DFT results

Crystal & Space group & Case & Functional & Remark & Result \\
\hline
3C-carborundum & - & substitutional O impurity at the C site, defect charge +1, spin moment 1 μ$_B$, 1×10²⁰ defects per cm³, phonon-electron scattering not included & HSE06 (partly with r²SCAN force constants) + T-matrix and Boltzmann transport & the same calculation in r2SCAN missed its lab check on dopants that give free carriers; the defect's scattering is probably a little low; leaves out scattering by the defect's spin or reorientation & average phonon-defect relaxation rate 1/τ at 2 THz, force-constant change only 0.54 ns⁻¹; average phonon-defect relaxation rate 1/τ at 3 THz, force-constant change only 4.5 ns⁻¹; average phonon-defect relaxation rate 1/τ at 4 THz, force-constant change only 44 ns⁻¹; average phonon-defect relaxation rate 1/τ at 6 THz, force-constant change only 130 ns⁻¹; average phonon-defect relaxation rate 1/τ at 8 THz, force-constant change only 43 ns⁻¹; average phonon-defect relaxation rate 1/τ at 12 THz, force-constant change only 88 ns⁻¹ \\
ZnInGaO$_4$ (IGZO) & #160 & substitutional B impurity at the Ga site, ordered structure, neutral charge state, defect concentration 1×10²⁰ cm⁻³ & PBEsol (partly with r²SCAN force constants) + T-matrix and Boltzmann transport & the same calculation in r2SCAN missed its lab check; the real, disordered material conducts heat much less well & average phonon-defect relaxation rate 1/τ at 0.5 THz, force-constant change only 0.022 ns⁻¹; average phonon-defect relaxation rate 1/τ at 1 THz, force-constant change only 0.28 ns⁻¹; average phonon-defect relaxation rate 1/τ at 1.5 THz, force-constant change only 1.7 ns⁻¹; average phonon-defect relaxation rate 1/τ at 2 THz, force-constant change only 13 ns⁻¹; average phonon-defect relaxation rate 1/τ at 3 THz, force-constant change only 58 ns⁻¹; average phonon-defect relaxation rate 1/τ at 4 THz, force-constant change only 77 ns⁻¹ \\
α-Ga2O3 & R-3c & Y on Ga's site, neutral, 1e20 defects/cm³ & r²SCAN + T-matrix and Boltzmann transport & this method missed its lab check & average phonon-defect relaxation rate 1/τ at 1.5 THz, force-constant change only 0.85 ns⁻¹; average phonon-defect relaxation rate 1/τ at 2 THz, force-constant change only 3.2 ns⁻¹; average phonon-defect relaxation rate 1/τ at 3 THz, force-constant change only 41 ns⁻¹; average phonon-defect relaxation rate 1/τ at 4 THz, force-constant change only 79 ns⁻¹; average phonon-defect relaxation rate 1/τ at 6 THz, force-constant change only 34 ns⁻¹; average phonon-defect relaxation rate 1/τ at 8 THz, force-constant change only 84 ns⁻¹ \\